{"compound": "unmodified silver (111)", "system": "ordered monolayer of the phosphonic acid C4H11O3P (R-PO(OH)2 → RPO3H* + ½ H2, R = butyl), 3.47 molecules per nm², 1 per cell", "method": "optB88-vdW on rev-vdW-DF2 geometries", "remark": "this kind of calculation missed its lab check; such changes were mostly too negative; noisy by about 0.05 eV", "ΔWF upon coating [eV]": -0.58}
{"compound": "bare anatase TiO2(101)", "system": "ordered monolayer of the sulfonic acid C8H18O3S (R-SO3H → RSO3* + H*, R = octyl, H* on a surface anion), 5.17 molecules per nm², 2 per cell", "method": "optB88-vdW on rev-vdW-DF2 geometries", "remark": "this kind of calculation missed its lab check; such changes were mostly too negative", "ΔWF upon coating (vacuum-level offset, band bending not included) [eV]": -0.90}
{"compound": "unmodified copper (111)", "system": "ordered monolayer of the sulfonic acid C6H6O3S (R-SO3H → RSO3* + ½ H2, R = phenyl), 3.64 molecules per nm², 1 per cell", "method": "rev-vdW-DF2", "remark": "this kind of calculation missed its lab check; such changes were mostly too negative", "ΔWF upon coating [eV]": -0.67}
{"compound": "unmodified ruthenium (0001)", "system": "ordered monolayer of the thiol C2H6S (R-SH → RS* + ½ H2, R = ethyl), 3.97 molecules per nm², 1 per cell", "method": "r2SCAN+rVV10 on rev-vdW-DF2 geometries", "remark": "this kind of calculation missed its lab check; such changes were mostly too negative", "ΔWF upon coating [eV]": -2.28}